First-principles data

| compound | case | theory | remark | Ns↑ − Ns↓ in the atom's PAW sphere [electrons] | p component of the local spin magnetization in the PAW sphere [electrons] | d spin density integrated over the atom's PAW sphere [electrons] |
|---|---|---|---|---|---|---|
| reduced-density amorphous InGaZnO₄ (ρ = 5.24 g cm⁻³) | In atom (neighbours O at 2.06, 2.08, 2.09, 2.15 and 2.16 Å; nearest metal Ga at 2.93 Å; 4.96 Å from the defect) at an O vacancy holding one H (charge 0; as H on metal; the missing O was bonded to 1 In, 1 Ga and 1 Zn; nearest metals Ga at 1.9 Å, Zn at 2.3 Å, In at 2.3 Å, Zn at 2.7 Å and In at 3.2 Å) | HSE06 on r²SCAN geometries | a learned potential made the glass; it may ionize in a larger cell; this form is never the stable one in HSE06 | 0.001 | 0.000 | 0.000 |